First-principles data

When chemisorbed O on 1 ML of Fe on Co-covered V(110) strained by -1% is calculated with the mean of r2SCAN and BEEF-vdW, the oxygen adsorption energy (θ = 1/4 ML) is -3.32 eV and the energy cost of switching the first and second atomic layers with O on the surface is 0.20 eV atom⁻¹. We ran r2SCAN (VASP) on O adsorbed on monolayer Os on Au(111) under -3% strain and found that its oxygen adsorption energy (θ = 1/4 ML) is -3.82 eV.